{"compound": "Pd5Cd3", "space_group": "I4/mmm", "system": "(101) surface", "method": "r2SCAN+rVV10", "E_surf [J/m2]": 1.7}
{"compound": "MgZn2Te3(010)", "space_group": "Cc, No. 9", "method": "DFT (r2SCAN)", "E_surf [J/m2]": 0.3}
{"compound": "HoRh3Ge7(01-12)", "space_group": "R-3c, No. 167", "method": "r2SCAN+rVV10", "E_surf [J/m2]": 1.5}
{"compound": "RuSbS", "space_group": "P21/c", "system": "(010) surface", "method": "r2SCAN+rVV10", "E_surf [J/m2]": 1.4}
{"compound": "ordered TaGa1.5Al1.5(001)", "space_group": "P-4m2, No. 115", "method": "DFT (r2SCAN)", "E_surf [J/m2]": 1.8}
{"compound": "ordered Mg0.25Hg0.75Te(100)", "space_group": "P-43m, No. 215", "method": "DFT (r2SCAN)", "remark": "may be polar", "E_surf [J/m2]": 0.9}
{"compound": "TlAg(SeO4)2(10-1)", "space_group": "C2/m, No. 12", "method": "DFT (r2SCAN)", "E_surf [J/m2]": 0.3}
{"compound": "Ca3GaAs3(101)", "space_group": "Pnma, No. 62", "method": "DFT (r2SCAN)", "E_surf [J/m2]": 0.7}